DFT results

Compound & Symmetry & Case & Theory & Remark & Result & experiment \\
\hline
triclinic MgAl2SeS2Te & #1 & - & DFT (r2SCAN) & without LO-TO splitting & highest-frequency Γ mode without LO–TO splitting 429 cm-1 & - \\
hexagonal KBaSb & #194 & - & DFT (r2SCAN) & - & electron effective mass 0.29 m0 & - \\
Cs2TiF4Cl2 & C2/m & - & hybrid DFT (HSE06) & - & lowest optical-branch frequency at the BZ center (negative for an imaginary mode) 35.96 cm-1 & - \\
trigonal HfSn3S3Se5 & #156 & - & r2SCAN+D3(BJ) & - & mean atomic volume 24.8 Å³/atom & - \\
tetragonal Ru3Zn & #123 & - & r2SCAN+SOC & - & density of states N(E) averaged over approximately EF ± 0.2 eV 1.100 states/eV per atom & - \\
tetragonal Ta4WNb & #123 & - & PET-MAD-S 1.6 (machine-learned potential) & - & formation energy -0.04 eV/atom & - \\
hexagonal BaCaPH & #186 & - & hybrid DFT (HSE06) & - & calculated E_gap 2.44 eV & - \\
monoclinic LiO (dilithium peroxide) & #12 & under 3 GPa pressure & DFT (PBEsol) & - & lattice parameter a 5.548 Å; length of lattice vector b 3.456 Å; c 3.847 Å; ρ 2.244 g/cm³; average nearest-neighbor distance 1.716 Å; d_min(Li–first shell) 1.929 Å & LiO (P63/mmc) at ambient pressure: density 2.36 g/cm³ (given as specific gravity) \\
Ba4Au4BiSb3 & P-43m & - & DFT (r2SCAN) & - & lowest optical-branch frequency at the BZ center (negative for an imaginary mode) -35.53 cm-1 & - \\
orthorhombic ordered Hg0.8Cd0.2Se0.8Te0.2 & #44 & - & Stillinger-Weber (force field) & - & lowest optical-branch frequency at the BZ center (negative for an imaginary mode) 35.08 cm-1 & - \\
orthorhombic ordered Sc0.5In0.5N & #59 & - & vdW-DF3-opt1 & - & calculated E_gap 1.69 eV & - \\
Be6S5O & P31m & -0.8% biaxial strain in the (0001) plane & DFT (r2SCAN) & - & mean atomic volume 12.8 Å³/atom & - \\
rhombohedral Ag4LiI5 & #166 & - & GFN1-xTB (tight binding) & without LO-TO splitting & highest-frequency Γ mode without LO–TO splitting 275 cm-1 & - \\
rhombohedral MgY4Zn2Al & #166 & - & DFT (PBEsol) & - & formation energy -0.29 eV/atom & - \\
tetragonal Ti2Rh2BiAs & #115 & - & DFT (PBEsol) & doubtful & static dielectric constant 29.4 & - \\
Pd2Cu & I4/mmm & on the lattice of Au2Cu & DFT (PBEsol) & - & electron-phonon resistivity at 300 K 10.5 μΩ-cm & - \\